DFT results

Formula; System; Theory; Remark; Result
amorphous Si3N4 with 4.3 NH2 and 4.3 NH per nm²; reaction N-H* + Ru(dmbd)(CO)3 → N-Ru(CO)3(dmbd·H)* (Ru(dmbd)(CO)3 = tricarbonyl(2,3-dimethylbutadiene)ruthenium), 1.16 nm² cell; HSE06-D3(BJ)//r2SCAN+rVV10; "not checked against measurements; its edge-sharing tetrahedra may be unusually reactive; one patch of a glass that a learned potential made; the slab has a lower form"; adsorbed-product state energy with respect to the isolated reactants 0.54 eV
NH2-terminated α-cristobalite SiO2(101) (4.9 NH2/nm²); reaction NH2* + BuSH → SBu* + NH3 (BuSH = butanethiol), A = 1.63 nm² per cell; rev-vdW-DF2//r2SCAN+rVV10; "not checked against measurements; the gaseous product is hardly bound there; the slab has a lower form; the surface is metastable, as it has a lower form"; adsorbed-product state energy with respect to the isolated reactants 0.17 eV
amorphous TiO2 with 4.1 OH per nm²; "reaction O-H* + Hf(NMe2)4 → O-Hf(NMe2)3* + HNMe2 (Hf(NMe2)4 = tetrakis(dimethylamido)hafnium) at a full inhibitor layer of 3-hexyne (bound by hexyne + H* → C6H11*; 2.7 per nm²), less one molecule per cell,, 1.46 nm² cell"; r2SCAN+rVV10; "not checked against measurements; one patch of a glass that a learned potential made"; adsorbed-product state energy with respect to the isolated reactants -2.57 eV
Mo(110)-(2×1)-O surface (0.5 ML, threefold hollow sites); reaction WF6 → WF5* + F* (dissociative adsorption), A = 1.12 nm² per surface cell; r2SCAN+rVV10; "not checked against measurements; other bonds change too"; product energy referenced to the separated reactants -1.77 eV
clean ruthenium (0001) surface; "reaction RuO4 → RuO3* + O* at a full inhibitor layer of trimethoxy(propyl)silane (bound by Si(nPr)(OMe)3 → SiC6H15O3* + ½ H2; 1.9 per nm²), A = 1.57 nm² per cell"; optB88-vdW//r2SCAN+rVV10; "not checked against measurements; its electronic state is in doubt"; adsorbed-product state energy with respect to the isolated reactants -4.29 eV
amorphous WO3 with 4.1 OH per nm² (a model of tungsten's native oxide); reaction aniline → C6H7N(H)* (in which the surface's O-H bond parts, with what it took from the surface in brackets), 1.46 nm² cell; optB88-vdW//r2SCAN+rVV10; "not checked against measurements; one patch of a glass that a learned potential made"; adsorbed-product state energy with respect to the isolated reactants -1.45 eV
the reaction W(CH3)3(CH)* → W(CH3)2(CH)* + CH3* on W(110); -; RPBE//rev-vdW-DF2; this method puts whole depositions too far uphill; reaction energy relative to isolated adsorbed species, without coadsorbate interactions -0.71 eV
Al(CH3CH(CH2)CH3)2F* → Al(CH3CH(CH2)CH3)F* + CH3CH(CH2)CH3* on the Al/Co-terminated CoAl(110) surface; -; optB88-vdW//rev-vdW-DF2; this method puts whole depositions too far uphill; reaction energy relative to isolated adsorbed species, without coadsorbate interactions -0.19 eV
the reaction cyclo[CH(SiCl2)CHCHCHCH]* → (Cp)* + SiCl2* on Si-terminated MnP-type RhSi(011) (axes b < a < c); -; RPBE//rev-vdW-DF2; not checked against measurements; reaction energy relative to isolated adsorbed species, without coadsorbate interactions 0.20 eV
cyclo[CH(O)CHCH2CHCHCH](ads) + O(ads) → cyclo[CCH(O)CHCH2CHCH](ads) + OH(ads) on Ir(211); -; optB88-vdW//rev-vdW-DF2; not checked against measurements; reaction energy relative to isolated adsorbed species, without coadsorbate interactions 0.49 eV
NO(a) → N(a) + O(a) dissociation step on the Si-terminated NbSi2(10-12) facet; -; rev-vdW-DF2; "not checked against measurements; the surface itself rearranges"; reaction energy relative to isolated adsorbed species, without coadsorbate interactions -3.20 eV
elementary step CH3CH2OH* + * → CH2CH2OH* + H* on Co(0001); -; rev-vdW-DF2; not checked against measurements; reaction energy relative to isolated adsorbed species, without coadsorbate interactions 0.11 eV
SiIOCH(CH3)2* → CH3CH(CH3)O* + SiI* on Si-terminated C54-TiSi2(111); -; optB88-vdW//rev-vdW-DF2; not checked against measurements; reaction energy relative to isolated adsorbed species, without coadsorbate interactions 0.27 eV
HCHO(ads) → HCO(ads) + H(ads) on RhAl(110) with mixed Al/Rh termination; -; rev-vdW-DF2; not checked against measurements; reaction energy relative to isolated adsorbed species, without coadsorbate interactions -0.23 eV
cleavage of fluorine from surface-bound PF3, with PF2 and F both staying adsorbed, on CoSi2(111) terminated by silicon; -; optB88-vdW//rev-vdW-DF2; not checked against measurements; reaction energy relative to isolated adsorbed species, without coadsorbate interactions 0.05 eV
protonation of adsorbed acac by CH3OH* to form Hacac* and CH3O* on Pt(111); Hacac: acetylacetone (enol), acac: acetylacetonate; RPBE//rev-vdW-DF2; not checked against measurements; reaction energy relative to isolated adsorbed species, without coadsorbate interactions 0.55 eV
otherwise H-covered 4H-SiC(000-1) with bilayer steps; "reaction C2H4(g) → C2H4* (addition to dangling bonds; one C atom bonds to each site) at two neighbouring atoms of a step's edge (bare Si and bare Si), 2.62 nm² cell"; HSE06-D3(BJ)//r2SCAN+rVV10; "not checked against measurements; a structure isn't fully relaxed; its electronic state is in doubt"; product energy referenced to the separated reactants -3.77 eV
SiF2I* ⟶ SiFI* + F* at the Si-terminated (011) facet of PtSi (lattice constants b < a < c); -; RPBE//rev-vdW-DF2; not checked against measurements; reaction energy relative to isolated adsorbed species, without coadsorbate interactions -0.08 eV
clean Si(001)-2×1 with rebonded SB steps; reaction SiH2Cl2(g) → SiHCl2* + H* (dissociative adsorption) at two neighbouring rebonded atoms at a step's foot (bare Si and bare Si), 4.73 nm² cell; RPBE//r2SCAN+rVV10; "not checked against measurements; a structure isn't fully relaxed; its electronic state is in doubt; the steps were kept buckled, though a level form with spins is lower in some methods"; product energy referenced to the separated reactants -1.65 eV
clean copper (111) surface; "reaction 2 CH3SO3* → C2H6SO3* + SO3* at a full inhibitor layer of methanesulfonic acid (bound by MeSO3H → CH3SO3* + ½ H2; 5.4 per nm²), A = 1.48 nm² per cell"; rev-vdW-DF2//r2SCAN+rVV10; "r2SCAN+rVV10 missed its lab check on layers' densities and losses; other bonds change too; the products may lie far above their lowest places"; reaction energy with products adsorbed 0.90 eV
reaction Zr(N(CH3)2)2(Cp)* → Zr(N(CH3)2)2* + (Cp)* on Si-terminated ZrSi2(021) (axes c < a < b); -; RPBE//rev-vdW-DF2; this method puts whole depositions too far uphill; reaction energy relative to isolated adsorbed species, without coadsorbate interactions 0.34 eV
Si0.5Ge0.5(100)-(2×1), with one H on each dimer atom; reaction Mo(CO)6 → Mo(CO)5* + CO, 1.22 nm² cell; r2SCAN+rVV10; "not checked against measurements; one random arrangement of the alloy"; "adsorbed-product state energy with respect to the isolated reactants 0.30 eV; ΔEr for non-interacting reactants going to non-interacting products 0.50 eV; gaseous product desorption energy 0.20 eV"
amorphous Al2O3 film surface with an areal OH density of 7.2/nm²; "reaction MoCl5 → MoCl4* + Cl* at a full inhibitor layer of hexafluoroacetylacetone (enol) (bound by Hhfac + OH* → C5HO2F6* + H2O; 2.7 per nm²), A = 1.11 nm² per cell"; r2SCAN+rVV10; "not checked against measurements; a product has no bond to the surface, and might desorb; a surface atom is drawn up, over an unknown barrier; one patch of a glass that a learned potential made; other bonds change too; the slab has a lower form"; adsorbed-product state energy with respect to the isolated reactants -0.29 eV
CH3CH(CH2)CH3 ligand dissociation on Al/Ir-terminated IrAl(110) (Al(CH3CH(CH2)CH3)F* → AlF* + CH3CH(CH2)CH3*); -; r2SCAN+rVV10//rev-vdW-DF2; this method puts whole depositions too far uphill; reaction energy relative to isolated adsorbed species, without coadsorbate interactions -0.14 eV